| crystal | symmetry | lab value | method | result |
|---|---|---|---|---|
| Ba5P3Cl | P63/mcm, hexagonal | - | r2SCAN+rVV10 | density ρ 4.69 g/cm3; energy above the lowest-energy combination of other phases 33 meV atom⁻¹; atomization energy per atom 4.14 eV atom⁻¹ |
| gold monoselenide | P2/m, monoclinic | - | r2SCAN+D4 | density ρ 8.53 g/cm3 |
| K2TaSbO6 | Fm-3m, cubic | - | r2SCAN meta-GGA | density ρ 6.30 g/cm3; energy above the lowest-energy combination of other phases 14 meV atom⁻¹; atomization energy per atom 5.24 eV atom⁻¹ |
| CsZr4N5 | R-3m, rhombohedral | - | r2SCAN+rVV10 | density ρ 6.71 g/cm3; energy above the lowest-energy combination of other phases 15 meV atom⁻¹; atomization energy per atom 6.57 eV atom⁻¹; total density of states (TDOS) at EF 0.20 per eV per atom |
| ThAl2Si | P-3m1, trigonal | - | r2SCAN meta-GGA | density ρ 5.93 g/cm3; energy above the lowest-energy combination of other phases 48 meV atom⁻¹; atomization energy per atom 4.85 eV atom⁻¹; total density of states (TDOS) at EF 0.28 per eV per atom |
| NaAlGe2O6 | P1, triclinic | - | r2SCAN meta-GGA | density ρ 3.03 g/cm3; energy above the lowest-energy combination of other phases 53 meV atom⁻¹; atomization energy per atom 5.15 eV atom⁻¹ |
| AcPdAlSi2 | I4mm, tetragonal | - | r2SCAN meta-GGA | density ρ 6.89 g/cm3; atomization energy per atom 4.78 eV atom⁻¹; total density of states (TDOS) at EF 0.366 per eV per atom |
| BaSn2 | P-3m1, trigonal | - | DFT (PBE) | density ρ 5.69 g/cm3; energy above the lowest-energy combination of other phases -14 meV atom⁻¹; atomization energy per atom 3.34 eV atom⁻¹; total density of states (TDOS) at EF 0.05 per eV per atom |
| SmNiSb2 | P4/nmm, tetragonal | - | r2SCAN meta-GGA | density ρ 8.16 g/cm3; energy above the lowest-energy combination of other phases 50 meV atom⁻¹; total density of states (TDOS) at EF 0.59 per eV per atom |
| magnesium gallate | R3m, rhombohedral | MgGa2O4 (spinel, Fd-3m): density = 5.317 g/cm³ (single crystal, X-ray density) | r2SCAN meta-GGA | density ρ 5.23 g/cm3; atomization energy per atom 5.04 eV atom⁻¹ |
| TiP2 | I4/mcm | TiP2 (phase not stated): density = 4.272 g/cm³ (X-ray) | DFT (PBEsol) | density ρ 4.17 g/cm3; total density of states (TDOS) at EF 0.18 per eV per atom |
| Re10Ga11Si9 | P1, triclinic | - | r2SCAN meta-GGA | density ρ 11.67 g/cm3; energy above the lowest-energy combination of other phases 32 meV atom⁻¹; atomization energy per atom 5.23 eV atom⁻¹; total density of states (TDOS) at EF 0.15 per eV per atom |